DFT-r2SCAN gives Ag$_{2}$KO$_{3}$PS (Cm, #8) a ΔH$_{f}$ of -1.4 eV per atom.

rVV10 gives ordered AlI$_{0.5}$Cl$_{0.5}$Br$_{2}$ (P1, #1) (remark: doubtful: it relaxed to a cell whose proportions differ from the given one's by over 8%) a ΔH$_{f}$ of -1.3 eV per atom.